{"compound": "VZr3Se8", "space_group": "#166", "method": "HSE06", "remark": "doubtful: it includes the strain energy of another functional's geometry", "formation energy per atom [eV atom⁻¹]": -1.33}
{"compound": "Ga4ScYLa2", "space_group": "#123", "method": "r²SCAN", "volumetric mass density [g/cc]": 6.069, "⟨dNN⟩ [Å]": 3.066, "lattice constant a [Å]": 5.118, "unit-cell edge length c [Å]": 7.213, "average of the 8 shortest interatomic distances from the Y site [Å]": 2.995}
{"compound": "Mn3Ni5", "space_group": "#139", "method": "GGA-PBEsol", "C44 [GPa]": 125.2, "maximum local spin moment [Bohr magnetons]": 3.401}
{"compound": "Fe2Ir7", "space_group": "#162", "method": "HSE06", "remark": "not the ground state; doubtful", "formation energy per atom [eV atom⁻¹]": -0.10}
{"compound": "Pt7In", "space_group": "Fm-3m", "method": "GGA-PBEsol", "remark": "doubtful", "near-Fermi-level density of states (DOS, window half-width ≈ 0.2 eV) [states/eV per atom]": 1.103}
{"compound": "ZnNi4Sc", "space_group": "#216", "method": "r²SCAN", "near-Fermi-level density of states (DOS, window half-width ≈ 0.2 eV) [states/eV per atom]": 0.575}
{"compound": "Ru4IrPtNi2Al8", "space_group": "Fmm2", "method": "MACE-MPA-0 (machine-learned potential)", "volume per atom [A^3/atom]": 13.3}
{"compound": "C12H8N2O4", "space_group": "#2", "system": "at 1 GPa", "method": "HSEsol", "electron band mass [m_e]": 0.89}
{"compound": "HgPtSr2", "space_group": "#160", "method": "r²SCAN", "volumetric mass density [g/cc]": 6.516, "⟨dNN⟩ [Å]": 3.011, "lattice constant a [Å]": 4.711, "unit-cell edge length c [Å]": 22.71, "average of the 3 shortest interatomic distances from the Hg site [Å]": 2.720}
{"compound": "MoPdO4", "space_group": "#13", "method": "GGA-PBEsol", "near-Fermi-level density of states (DOS, window half-width ≈ 0.4 eV) [states/eV per atom]": 0.462}
{"compound": "PbSn3Rh2", "space_group": "#42", "method": "HSE06", "computed E_gap [eV]": 0.00}
{"compound": "C8H10N2", "space_group": "#14", "system": "at 2 GPa", "method": "HSE06+D3(BJ)", "computed smallest valence-to-conduction band gap at the same k-point [eV]": 7.459, "harmonic average of the effective mass of holes over crystal directions [m_e]": 1.422}